Computed values

Si-Si bond-breaking attack of H₂F₃⁻(aq) on the SiH₂(SiH₃)-SiH₃ cluster model of silicon, 3 additional explicit H₂O, etchant at 1 mol L⁻¹, associative reaction path; DLPNO-CCSD(T)/CBS//B3LYP-D4 plus ωB97M-V/SMD solvation (remark: this method missed its lab check; the change with temperature is unreliable); log10 of the Eyring rate per bond in s⁻¹ (80 °C, 1 mol/L of etchant) -5.9
an isolated pair of neutral Cu and Ba atoms, lowest electronic state found; scalar-relativistic r²SCAN; highest occupied orbital energy (2.2 Å apart) -2.80 eV; highest occupied orbital energy (2.4 Å apart) -2.85 eV
Si3N4 on Si(001), Si atom (bonded to 4 N at 1.71 to 1.81 Å; 2.4 Å from the defect's centre; 1.6 Å into the amorphous Si3N4 from the interface) at interstitial H (charge +1; 1.5 Å into the amorphous Si3N4 from the interface) in a stack; HSE06 ΔSCF (remark: atoms' shifts narrowly missed their lab check; one small model of the interface; the frozen core made Si's shifts 12% too large in test molecules); core-level Si 2p binding-energy shift (relative to the same atom without the defect) 0.96 eV
gaseous HfCl3(NEtMe), name: trichloro(ethylmethylamido)hafnium; ωB97M-V//ωB97X-D3(BJ); N 2p share of the orbital emptied by vertical ionization 63 %; H 1s share of the orbital emptied by vertical ionization 12 %; Hf 5d share of the orbital emptied by vertical ionization 8 %; C 2p share of the orbital emptied by vertical ionization 7 %; Cl 3p share of the orbital emptied by vertical ionization 6 %; root-mean-square radius of the orbital emptied by vertical ionization 1.7 Å